When NiO2 (Fd-3m) is calculated with r2SCAN+U+rVV10, the heat of formation is -0.66 eV atom⁻¹.